PBEsol + a wind-force scattering model predicts that the vacancy-mediated jump of one Zn solute atom into an adjacent vacant Ru site in ruthenium (P6_3/mmc, hexagonal) (jump distance 2.64 Å, fractional displacement (0.33, 0.67, 0.5)) (remark: the same calculation in r2SCAN missed its lab check; its sign is often wrong in transition metals) has a wind effective valence times resistivity, K, with the current parallel to the atomic jump (negative sign for a wind force along the electron flow) of 46 micro-ohm cm.